DFT results

Within PBE, the (001) surface plane of Ta2NbGe6 (tantalum niobium germanide) (C222) (6.8 Å thin film) is found to have a nearest-neighbor distance averaged over all atoms of 2.658 Å, a distance between the top and bottom atomic planes of the slab of 4.899 Å and a shortest interatomic distance of 2.588 Å.
Within PBEsol, the (100) surface plane of CoPd intermetallic (Pmmn) (6.6 Å thin film) is found to have a nearest-neighbor distance averaged over all atoms of 2.426 Å, a distance between the top and bottom atomic planes of the slab of 5.308 Å and a shortest interatomic distance of 2.362 Å.
Within PBE, the (010) surface of GeSi2N4 (P21/m) (7.5 Å film) is found to have a nearest-neighbor distance averaged over all atoms of 1.715 Å, a distance between the top and bottom atomic planes of the slab of 6.545 Å and a shortest interatomic distance of 1.613 Å.
Within PBEsol, the (100) surface plane of Ag3Al intermetallic (I4/mmm) (8.0 Å thin film) is found to have a nearest-neighbor distance averaged over all atoms of 2.743 Å, a distance between the top and bottom atomic planes of the slab of 5.973 Å and a shortest interatomic distance of 2.697 Å.
A film, in (100) orientation, of TiSi (titanium silicide) (~10 Å thick, outermost Si replaced by C) was studied in PBEsol, where its nearest-neighbor distance averaged over all atoms equals 2.228 Å, its geometric thickness (center to center of the outermost atoms) equals 7.780 Å and its substituent–host nearest-neighbor distance in the film equals 2.053 Å.
Within PBEsol, the (100) surface plane of CrSnO4 (chromium tin oxide) (Cmmm) (6.5 Å thin film) is found to have a nearest-neighbor distance averaged over all atoms of 1.877 Å, a distance between the top and bottom atomic planes of the slab of 6.273 Å and a shortest interatomic distance of 1.745 Å.
The (010) surface plane of MnP-type GePt (7.5 Å thin film) was studied in PBE, where its nearest-neighbor distance averaged over all atoms equals 2.492 Å, its distance between the top and bottom atomic planes of the slab equals 5.811 Å and its shortest interatomic distance equals 2.463 Å.
Within PBEsol, the (11-20) surface plane of CsBiF6 (cesium bismuth fluoride) (R-3) (4.0 Å thin film) is found to have a nearest-neighbor distance averaged over all atoms of 2.132 Å, a distance between the top and bottom atomic planes of the slab of 2.974 Å and a shortest interatomic distance of 2.007 Å.
The (110) surface of Na2ClF (P4/mmm) (5.3 Å film) was studied in PBE, where its nearest-neighbor distance averaged over all atoms equals 2.436 Å, its distance between the top and bottom atomic planes of the slab equals 3.246 Å and its shortest interatomic distance equals 2.207 Å.
Within PBE, the (010) surface plane of W2MoN3 (tungsten molybdenum nitride) (Cm) (5.7 Å thin film) is found to have a nearest-neighbor distance averaged over all atoms of 2.092 Å, a distance between the top and bottom atomic planes of the slab of 4.172 Å and a shortest interatomic distance of 2.058 Å.
A two-dimensional structure of ordered NbTe0.25S0.75Se was studied in LDA, where its nearest-neighbor distance averaged over all atoms equals 2.506 Å, its geometric thickness (center to center of the outermost atoms) equals 3.648 Å, its lattice constant a equals 6.728 Å, its mean bond length at the S site for 3-fold coordination equals 2.433 Å and its mean bond length at the Te site for 3-fold coordination equals 2.772 Å.
Within PBEsol, the (010) surface plane of HfSnO4 (hafnium tin oxide) (Cmmm) (3.4 Å thin film) is found to have a nearest-neighbor distance averaged over all atoms of 2.036 Å, a distance between the top and bottom atomic planes of the slab of 2.597 Å and a shortest interatomic distance of 2.013 Å.
The (110) surface plane of chalcopyrite AlCuTe2 (8.6 Å thin film) was studied in PBE, where its nearest-neighbor distance averaged over all atoms equals 2.573 Å, its distance between the top and bottom atomic planes of the slab equals 7.266 Å and its shortest interatomic distance equals 2.526 Å.
The (001) surface plane of CoNi2Si6 (cobalt nickel silicide) (Immm) (22.6 Å thin film) was studied in PBEsol, where its nearest-neighbor distance averaged over all atoms equals 2.297 Å, its distance between the top and bottom atomic planes of the slab equals 20.81 Å and its shortest interatomic distance equals 2.245 Å.
Within LDA, the (100) surface of Al3P2As (Imm2) (3.9 Å film) is found to have a nearest-neighbor distance averaged over all atoms of 2.303 Å, a distance between the top and bottom atomic planes of the slab of 2.596 Å and a shortest interatomic distance of 2.280 Å.
The (001) surface of Cr2VAs2I2 (C2/m) (6.1 Å film) was studied in PBEsol, where its nearest-neighbor distance averaged over all atoms equals 2.567 Å, its distance between the top and bottom atomic planes of the slab equals 3.748 Å and its shortest interatomic distance equals 2.451 Å.
A two-dimensional structure of BrPV (P3m1) (2-layer-thick film) was studied in PBE+D3(BJ), where its nearest-neighbor distance averaged over all atoms equals 2.430 Å, its geometric thickness (center to center of the outermost atoms) equals 8.808 Å and its average interlayer distance d equals 5.795 Å.
Within PBEsol, the (010) surface plane of ordered Ta0.5Nb0.5As0.5P0.5 (Imm2) (3.4 Å thin film) is found to have a nearest-neighbor distance averaged over all atoms of 2.439 Å, a distance between the top and bottom atomic planes of the slab of 4.855 Å and a shortest interatomic distance of 2.406 Å.
The (001) surface plane of eta-AuSn4 (Ccce) (13.3 Å thin film) was studied in PBE, where its nearest-neighbor distance averaged over all atoms equals 2.836 Å, its distance between the top and bottom atomic planes of the slab equals 12.26 Å and its shortest interatomic distance equals 2.754 Å.
The (010) surface plane of TiWGa6 intermetallic (C2/m) (9.5 Å thin film) was studied in PBE, where its nearest-neighbor distance averaged over all atoms equals 2.661 Å, its distance between the top and bottom atomic planes of the slab equals 7.952 Å and its shortest interatomic distance equals 2.549 Å.
Within r2SCAN, the (010) surface plane of ordered Hf0.5Zr0.5O2 (Pc) (15.7 Å thin film) is found to have a nearest-neighbor distance averaged over all atoms of 2.020 Å, a distance between the top and bottom atomic planes of the slab of 15.29 Å and a shortest interatomic distance of 1.984 Å.
Within r2SCAN, the (001) surface of beta-Sn (I41/amd) (4.0 Å film) is found to have a nearest-neighbor distance averaged over all atoms of 2.957 Å, a distance between the top and bottom atomic planes of the slab of 2.984 Å and a shortest interatomic distance of 2.938 Å.
Within PBE, the (11-20) surface plane of ordered ZnS0.5Se0.5 (P3m1) (5.9 Å thin film) is found to have a nearest-neighbor distance averaged over all atoms of 2.333 Å, a distance between the top and bottom atomic planes of the slab of 4.359 Å and a shortest interatomic distance of 2.269 Å.
The (11-20) surface plane of BGaN2 (P3m1) (7.2 Å thin film) was studied in r2SCAN, where its nearest-neighbor distance averaged over all atoms equals 1.603 Å, its distance between the top and bottom atomic planes of the slab equals 6.056 Å and its shortest interatomic distance equals 1.433 Å.
The (010) surface plane of Ge2N4Si (P21/m) (4.5 Å thin film) was studied in LDA, where its nearest-neighbor distance averaged over all atoms equals 1.730 Å, its distance between the top and bottom atomic planes of the slab equals 3.688 Å and its shortest interatomic distance equals 1.618 Å.
Within PBE, the (11-20) surface plane of hexagonal antiperovskite Ba3NSb (15.2 Å thin film) is found to have a nearest-neighbor distance averaged over all atoms of 2.842 Å, a distance between the top and bottom atomic planes of the slab of 14.51 Å and a shortest interatomic distance of 2.540 Å.
The (11-20) surface plane of CoAl intermetallic (R-3m) (8.0 Å thin film) was studied in PBEsol, where its nearest-neighbor distance averaged over all atoms equals 2.419 Å, its distance between the top and bottom atomic planes of the slab equals 6.905 Å and its shortest interatomic distance equals 2.325 Å.
Within r2SCAN, the (100) surface of WMoN (I-4m2) (8.5 Å film) is found to have a nearest-neighbor distance averaged over all atoms of 2.090 Å, a distance between the top and bottom atomic planes of the slab of 6.861 Å and a shortest interatomic distance of 2.017 Å.
The (001) surface of HfTiSi (Cmcm) (6.4 Å film) was studied in PBEsol, where its nearest-neighbor distance averaged over all atoms equals 2.640 Å, its distance between the top and bottom atomic planes of the slab equals 4.266 Å and its shortest interatomic distance equals 2.594 Å.
Within PBEsol, the (100) surface plane of NiCo2Si6 (nickel cobalt silicide) (Immm) (7.5 Å thin film) is found to have a nearest-neighbor distance averaged over all atoms of 2.296 Å, a distance between the top and bottom atomic planes of the slab of 5.800 Å and a shortest interatomic distance of 2.267 Å.
Within PBEsol, the (100) surface plane of ordered W0.5Mo0.5Si2 (C2/m) (11.7 Å thin film) is found to have a nearest-neighbor distance averaged over all atoms of 2.548 Å, a distance between the top and bottom atomic planes of the slab of 10.23 Å and a shortest interatomic distance of 2.509 Å.
The (001) surface of Ta2TiC3 (Immm) (14.1 Å film) was studied in PBE, where its nearest-neighbor distance averaged over all atoms equals 2.175 Å, its distance between the top and bottom atomic planes of the slab equals 12.55 Å and its shortest interatomic distance equals 2.090 Å.